DFT results

## MnSnS4 [P2/m], +4.5% shear strain between [010] and [001]
rVV10 results
lowest optical phonon frequency at Γ (imaginary shown as negative): 92.94 cm⁻¹

## Mo3 S8 W1 [P$\bar{6}$m2], +2.25% shear, axes [1$\bar{1}$00] and [0001]
rVV10 results
lowest optical phonon frequency at Γ (imaginary shown as negative): 15.80 cm⁻¹

## N1 Pd1 V3 [Pm$\bar{3}$m]
DFT (LDA) results
lowest optical phonon frequency at Γ (imaginary shown as negative): 167.1 cm⁻¹

## Hf1 O6 Sn2 [Cm]
DFT-PBEsol results
lowest optical phonon frequency at Γ (imaginary shown as negative): 98.49 cm⁻¹
mean clamped-ion dielectric constant: 4.361
n$_{∞}$ (orientational average): 2.088

## Au1 La1 S3 Sr1 [Cmcm], at the lattice parameters of SrYAuS$_{3}$
DFT (r2SCAN) results
lowest optical phonon frequency at Γ (imaginary shown as negative): 36.06 cm⁻¹

## Ni1 P3 Si2 [Imm2], +3% uniaxial deformation along [100], cell otherwise fixed
MACE-MPA-0 (machine-learned potential) results
lowest optical phonon frequency at Γ (imaginary shown as negative): 103.6 cm⁻¹

## Ga1 O3 Ti1 [R$\bar{3}$]
DFT-PBEsol results
lowest optical phonon frequency at Γ (imaginary shown as negative): 73.51 cm⁻¹

## Ag1 Co4 Ta1 [F$\bar{4}$3m]
hybrid DFT (HSE06) results
remark: doubtful: the run may have ended in a false, metastable or unconverged electronic or spin state
lowest optical phonon frequency at Γ (imaginary shown as negative): -171.7 cm⁻¹